Computed values

At the GGA-PBEsol level, the (010) surface of AgCu4Al5 in Cm (4.1 Å film) shows a mean distance to the nearest neighbour of 2.499 Å, a distance between the film's outermost nuclei of 2.663 Å and a shortest distance between two atoms of 2.441 Å. At the r2SCAN+D3(BJ) level, a 2D form of TiZrHf₂S₈ in P2/m (3-layer stack) shows a mean distance to the nearest neighbour of 2.496 Å, a height between the outermost atoms of 14.64 Å and a mean spacing of the layers of 5.843 Å.